With r2SCAN+rVV10, we obtain for InSbO4 in I41md an atomic volume of 12 Å³ per atom.
With DFT (r2SCAN), we obtain for Nd2ReOs3B4 in C2 an atomic volume of 15 Å³ per atom.